First-principles data

Calculations on Zn2SnSiSbAs3 (P1) with DFT-PBEsol yield a ΘD (elastic) of 289.5 K. Calculations on Sr2PdAg (R3m) with DFT-HSE06 yield a ΘD (elastic) of 136.5 K. Calculations on TaRhNi2 (P4/mmm) with DFT-PBEsol yield a ΘD (elastic) of 444.4 K. Calculations on Be2Si2P3Bi (C2) with DFT-PBEsol yield a ΘD (elastic) of 459.8 K.